Computed values

When Gd,Ti-codoped polar orthorhombic (Pca2_1) HfO₂ with Gd on 12.5% and Ti on 6.25% of the cation sites and compensating vacancies on 3.12% of the O sites (stress-free, one quasi-random Hf26Gd4Ti2O62 cell, uniform polarization reversal through the tetragonal structure) is calculated with r2SCAN+rVV10 (remark: not checked against measurements; the polar phase is strongly distorted; the tetragonal structure is distorted; the reversed state isn't stable), the barrier to reach the tetragonal phase is 41.6 meV per formula unit.

When Gd,Si-codoped polar orthorhombic (Pca2_1) Hf₀.₅Zr₀.₅O₂ with Gd on 12.5% and Si on 6.25% of the cation sites and compensating vacancies on 3.12% of the O sites (stress-free, one quasi-random Hf13Zr13Gd4Si2O62 cell, uniform polarization reversal through the tetragonal structure) is calculated with r2SCAN+rVV10 (remark: not checked against measurements; a more distorted form of the stress-free polar phase is lower; the tetragonal structure is distorted; the reversed state isn't stable), the barrier to reach the tetragonal phase is 2.6 meV per formula unit.

When Si-substituted Pca2₁ Hf₀.₅Zr₀.₅O₂, 9.38% of cation sites (stress-free, one quasi-random Zr15Hf14Si3O64 cell, uniform polarization reversal through the tetragonal structure) is calculated with HSE06 on r2SCAN+rVV10 geometries (remark: not checked against measurements; the tetragonal structure is distorted; the reversed state isn't stable), the barrier to reach the tetragonal phase is 3.8 meV per formula unit.

When Al,Ga-codoped polar orthorhombic (Pca2_1) ZrO₂ with Al on 6.25% and Ga on 6.25% of the cation sites and compensating vacancies on 3.12% of the O sites (stress-free, one quasi-random Zr28Al2Ga2O62 cell, uniform polarization reversal through the tetragonal structure) is calculated with r2SCAN+rVV10 (remark: not checked against measurements; the polar phase is strongly distorted; the tetragonal structure is distorted; the reversed state isn't stable), the barrier to reach the tetragonal phase is 5.6 meV per formula unit.

When polar o-Hf₀.₅Zr₀.₅O₂ with 9.38% of the cations replaced by Sr and 4.69% of the O sites left vacant as compensation (stress-free, one quasi-random Zr15Hf14Sr3O61 cell, uniform polarization reversal through the tetragonal structure) is calculated with HSE06 on r2SCAN+rVV10 geometries (remark: not checked against measurements; the tetragonal structure is distorted; the reversed state isn't stable), the barrier to reach the tetragonal phase is 19.7 meV per formula unit.

We ran r2SCAN+rVV10 on polar orthorhombic (Pca21) ZrO2 with Al on 6.25% of the cation sites and compensating vacancies on 1.56% of the O sites (stress-free, one quasi-random Zr30Al2O63 cell, uniform polarization reversal through the tetragonal structure) (remark: not checked against measurements; the reversed state isn't stable) and found that its barrier to reach the tetragonal phase is 10.9 meV per formula unit.

When polar o-ZrO₂ with 3.12% of the cations replaced by Sr and 1.56% of the O sites left vacant as compensation ((111) film at +2% biaxial strain, one quasi-random Zr31SrO63 cell, uniform polarization reversal through the tetragonal structure) is calculated with r2SCAN+rVV10 (remark: not checked against measurements; the tetragonal structure is distorted; the reversed state isn't stable), the barrier to reach the tetragonal phase is 20.8 meV per formula unit.

We ran HSE06 on r2SCAN+rVV10 geometries on polar o-HfO₂ with 12.5% of the cations replaced by Al and 3.12% of the O sites left vacant as compensation (stress-free, one quasi-random Hf28Al4O62 cell, uniform polarization reversal through the tetragonal structure) (remark: not checked against measurements; a more distorted form of the stress-free polar phase is lower; the tetragonal structure is distorted; the reversed state isn't stable) and found that its barrier to reach the tetragonal phase is 14.6 meV per formula unit.

We ran r2SCAN+rVV10 on polar orthorhombic (Pca21) ZrO2 with Fe on 12.5% of the cation sites and compensating vacancies on 3.12% of the O sites (stress-free, one quasi-random Zr28Fe4O62 cell, uniform polarization reversal through the tetragonal structure) (remark: not checked against measurements; the reversed state isn't stable) and found that its barrier to reach the tetragonal phase is 15.5 meV per formula unit.

When La,Ti-codoped polar orthorhombic (Pca2_1) ZrO₂ with La on 12.5% and Ti on 6.25% of the cation sites and compensating vacancies on 3.12% of the O sites (stress-free, one quasi-random Zr26La4Ti2O62 cell, uniform polarization reversal through the tetragonal structure) is calculated with r2SCAN+rVV10 (remark: not checked against measurements; the polar phase is strongly distorted; the tetragonal structure is distorted; the reversed state isn't stable), the barrier to reach the tetragonal phase is 9.7 meV per formula unit.

When polar orthorhombic (Pca21) HfO₂ with N on 9.38% of the anion sites and compensating vacancies on 4.69% of the O sites (stress-free, Hf32O55N6 cell, uniform polarization reversal through the tetragonal structure) is calculated with HSE06 on r2SCAN+rVV10 geometries (remark: not checked against measurements; the reversed state isn't stable), the barrier to reach the tetragonal phase is 20.6 meV per formula unit.

When polar orthorhombic (Pca21) ZrO2 with Gd on 12.5% of the cation sites and compensating vacancies on 3.12% of the O sites (stress-free, one quasi-random Zr28Gd4O62 cell, uniform polarization reversal through the tetragonal structure) is calculated with HSE06 on r2SCAN+rVV10 geometries (remark: not checked against measurements; a more distorted form of the stress-free polar phase is lower; the tetragonal structure is distorted; the reversed state isn't stable), the barrier to reach the tetragonal phase is 8.0 meV per formula unit.

We ran HSE06 on r2SCAN+rVV10 geometries on polar o-Hf₀.₅Zr₀.₅O₂ with 18.8% of the cations replaced by Ga and 4.69% of the O sites left vacant as compensation (stress-free, one quasi-random Hf13Zr13Ga6O61 cell, uniform polarization reversal through the tetragonal structure) (remark: not checked against measurements; the tetragonal structure is distorted; the reversed state isn't stable) and found that its barrier to reach the tetragonal phase is 7.3 meV per formula unit.

When polar orthorhombic (Pca21) Hf0.5Zr0.5O2 with Gd on 6.25% of the cation sites, Sc on 6.25% of the cation sites and compensating vacancies on 3.12% of the O sites (stress-free, one quasi-random Hf14Zr14Gd2Sc2O62 cell, uniform polarization reversal through the tetragonal structure) is calculated with HSE06 on r2SCAN+rVV10 geometries (remark: not checked against measurements; the polar phase is strongly distorted; the tetragonal structure is distorted; the reversed state isn't stable), the barrier to reach the tetragonal phase is 25.5 meV per formula unit.

We ran r2SCAN+rVV10 on polar orthorhombic (Pca21) Hf0.5Zr0.5O2 with Dy on 12.5% of the cation sites and compensating vacancies on 3.12% of the O sites (stress-free, one quasi-random Hf14Zr14Dy4O62 cell, uniform polarization reversal through the tetragonal structure) (remark: not checked against measurements; the tetragonal structure is distorted; the reversed state isn't stable) and found that its barrier to reach the tetragonal phase is 24.0 meV per formula unit.

We ran HSE06 on r2SCAN+rVV10 geometries on polar o-ZrO₂ with 3.12% of the cations replaced by Ba and 1.56% of the O sites left vacant as compensation ((111) film at +3% biaxial strain, one quasi-random Zr31BaO63 cell, uniform polarization reversal through the tetragonal structure) (remark: not checked against measurements; the tetragonal structure is distorted; the reversed state isn't stable) and found that its barrier to reach the tetragonal phase is 10.9 meV per formula unit.

We ran HSE06 on r2SCAN+rVV10 geometries on polar o-HfO₂ with 9.38% of the cations replaced by Sr and 4.69% of the O sites left vacant as compensation (stress-free, one quasi-random Hf29Sr3O61 cell, uniform polarization reversal through the tetragonal structure) (remark: not checked against measurements; the polar phase is strongly distorted; the tetragonal structure is distorted; the reversed state isn't stable) and found that its barrier to reach the tetragonal phase is 0.4 meV per formula unit.

When polar orthorhombic (Pca21) HfO2 with Y on 12.5% of the cation sites and compensating vacancies on 3.12% of the O sites, with the dopants filling adjacent cation planes in turn, normal to the polar phase's a axis (stress-free, Hf28Y4O62 cell, uniform polarization reversal through the tetragonal structure) is calculated with HSE06 on r2SCAN+rVV10 geometries (remark: not checked against measurements; the tetragonal structure is distorted; the reversed state isn't stable), the barrier to reach the tetragonal phase is 40.0 meV per formula unit.

We ran r2SCAN+rVV10 on La,Ge-codoped polar orthorhombic (Pca2_1) HfO₂ with La on 12.5% and Ge on 6.25% of the cation sites and compensating vacancies on 3.12% of the O sites (stress-free, one quasi-random Hf26La4Ge2O62 cell, uniform polarization reversal through the tetragonal structure) (remark: not checked against measurements; the polar phase is strongly distorted; the tetragonal structure is distorted; the reversed state isn't stable) and found that its barrier to reach the tetragonal phase is 25.6 meV per formula unit.

When Y,Ti-codoped polar orthorhombic (Pca2_1) ZrO₂ with Y on 12.5% and Ti on 6.25% of the cation sites and compensating vacancies on 3.12% of the O sites (stress-free, one quasi-random Zr26Y4Ti2O62 cell, uniform polarization reversal through the tetragonal structure) is calculated with r2SCAN+rVV10 (remark: not checked against measurements; the polar phase is strongly distorted; the tetragonal structure is distorted; the reversed state isn't stable), the barrier to reach the tetragonal phase is 23.1 meV per formula unit.

We ran r2SCAN+rVV10 on polar Pca21 ZrO₂ containing 6.25 Sr atoms per 100 cation sites and 3.12 compensating vacancies per 100 O sites (dopants successively filling adjacent cation sheets normal to [001]) (stress-free, Zr30Sr2O62 cell, uniform polarization reversal through the tetragonal structure) (remark: not checked against measurements; the reversed state isn't stable) and found that its barrier to reach the tetragonal phase is 9.2 meV per formula unit.

When vacancy-compensated 12.5 cation% Y-doped ZrO₂ in the polar Pca21 structure (3.12% of O sites vacant, dopants grouped on neighbouring cation sites) (stress-free, Zr28Y4O62 cell, uniform polarization reversal through the tetragonal structure) is calculated with HSE06 on r2SCAN+rVV10 geometries (remark: not checked against measurements; the polar phase is strongly distorted; the reversed state isn't stable), the barrier to reach the tetragonal phase is 15.3 meV per formula unit.

When La,Ga-codoped polar orthorhombic (Pca2_1) Hf₀.₅Zr₀.₅O₂ with La on 6.25% and Ga on 6.25% of the cation sites and compensating vacancies on 3.12% of the O sites (stress-free, one quasi-random Hf14Zr14La2Ga2O62 cell, uniform polarization reversal through the tetragonal structure) is calculated with r2SCAN+rVV10 (remark: not checked against measurements; the tetragonal structure is distorted; the reversed state isn't stable), the barrier to reach the tetragonal phase is 25.0 meV per formula unit.

When La,Ce-codoped polar orthorhombic (Pca2_1) HfO₂ with La on 12.5% and Ce on 6.25% of the cation sites and compensating vacancies on 3.12% of the O sites (stress-free, one quasi-random Hf26La4Ce2O62 cell, uniform polarization reversal through the tetragonal structure) is calculated with HSE06 on r2SCAN+rVV10 geometries (remark: not checked against measurements; the polar phase is strongly distorted; the tetragonal structure is distorted; the reversed state isn't stable), the barrier to reach the tetragonal phase is 18.9 meV per formula unit.

We ran r2SCAN+rVV10 on polar orthorhombic (Pca21) Hf0.5Zr0.5O2 with Gd on 6.25% of the cation sites, Ga on 6.25% of the cation sites and compensating vacancies on 3.12% of the O sites (stress-free, one quasi-random Hf14Zr14Gd2Ga2O62 cell, uniform polarization reversal through the tetragonal structure) (remark: not checked against measurements; the reversed state isn't stable) and found that its barrier to reach the tetragonal phase is 10.4 meV per formula unit.

When polar o-Hf₀.₅Zr₀.₅O₂ with 9.38% of the cations replaced by Zn and 4.69% of the O sites left vacant as compensation (stress-free, one quasi-random Zr15Hf14Zn3O61 cell, uniform polarization reversal through the tetragonal structure) is calculated with HSE06 on r2SCAN+rVV10 geometries (remark: not checked against measurements; the reversed state isn't stable), the barrier to reach the tetragonal phase is 9.6 meV per formula unit.

We ran r2SCAN+rVV10 on polar o-ZrO₂ with 18.8% of the cations replaced by Sb and 4.69% of the O sites left vacant as compensation (stress-free, one quasi-random Zr26Sb6O61 cell, uniform polarization reversal through the tetragonal structure) (remark: not checked against measurements; the tetragonal structure is distorted; the reversed state isn't stable) and found that its barrier to reach the tetragonal phase is 36.2 meV per formula unit.

When Al,Gd-codoped polar orthorhombic (Pca2_1) ZrO₂ with Al on 6.25% and Gd on 6.25% of the cation sites and compensating vacancies on 3.12% of the O sites (stress-free, one quasi-random Zr28Al2Gd2O62 cell, uniform polarization reversal through the tetragonal structure) is calculated with HSE06 on r2SCAN+rVV10 geometries (remark: not checked against measurements; a more distorted form of the stress-free polar phase is lower; the tetragonal structure is distorted; the reversed state isn't stable), the barrier to reach the tetragonal phase is 13.0 meV per formula unit.

When Gd,Ce-codoped polar orthorhombic (Pca2_1) Hf₀.₅Zr₀.₅O₂ with Gd on 12.5% and Ce on 6.25% of the cation sites and compensating vacancies on 3.12% of the O sites (stress-free, one quasi-random Hf13Zr13Gd4Ce2O62 cell, uniform polarization reversal through the tetragonal structure) is calculated with r2SCAN+rVV10 (remark: not checked against measurements; the polar phase is strongly distorted; a more distorted form of the stress-free polar phase is lower; the reversed state isn't stable), the barrier to reach the tetragonal phase is 6.3 meV per formula unit.

We ran HSE06 on r2SCAN+rVV10 geometries on polar o-ZrO₂ with 3.12% of the cations replaced by Ca and 1.56% of the O sites left vacant as compensation ((111) film at -3% biaxial strain, one quasi-random Zr31CaO63 cell, uniform polarization reversal through the tetragonal structure) (remark: not checked against measurements; the tetragonal structure is distorted; the reversed state isn't stable) and found that its barrier to reach the tetragonal phase is 8.4 meV per formula unit.